Simulation summary

We ran constrained RPA (on r2SCAN's bands without spin) on CuZnO2 [P-4m2] (bands: r2scan) and found that its cRPA Hubbard U for the frontier d bands is 2.9 eV, its U/W (cRPA, frontier d bands) is 1.79 and its ratio of the intersite electron-transfer energy cost to the hopping-induced orbital broadening is 1.80. We ran r2SCAN+U on RbKCoO3 [Ama2] and found that its calculated density is 3.39 g cm⁻³ and its decomposition energy ΔE_d (compound minus competing phases) is 0 meV atom⁻¹.